compound & system & theory & remark & change in the anion's energy on relaxing from the neutral's geometry [eV] \\
\hline
gaseous RuH2(CO) & name: carbonyldihydridoruthenium & ωB97M-V//ωB97X-D3(BJ) & - & -0.49 \\
gaseous Ti(NEtMe)2 & name: bis(ethylmethylamido)titanium & ωB97M-V//ωB97X-D3(BJ) & spin-contaminated & -0.08 \\
gaseous Ni(MeCp)H & name: hydrido(methylcyclopentadienyl)nickel & ωB97M-V//ωB97X-D3(BJ) & - & -0.14 \\
gaseous TiCl(NH2)2 & name: diamidochlorotitanium & ωB97M-V//ωB97X-D3(BJ) & a ground state's spin is unsure & -0.39 \\